{"compound": "InGaZnO4 quenched into the amorphous state at 3 K ps⁻¹", "system": "O atom (bonded to 3 In and 1 Zn; 3.23 Å from the defect) at interstitial H (charge -1; as H on metal; nearest metals Zn at 1.7 Å, Zn at 1.9 Å, In at 2.2 Å, Ga at 2.7 Å and Ga at 3.1 Å)", "method": "r2SCAN meta-GGA", "remark": "not checked against measurements; a learned potential made the glass; usually not the lowest form at this charge; includes a lasting rearrangement of the glass; without the cell's charged background, about 0.2 eV higher per unit of positive charge; with the core hole its sign may differ", "ΔEB(O 1s, initial state) with respect to the pristine-film O average [eV]": -0.17, "defect-induced initial-state shift in the O 1s binding energy of the same atom [eV]": 0.21}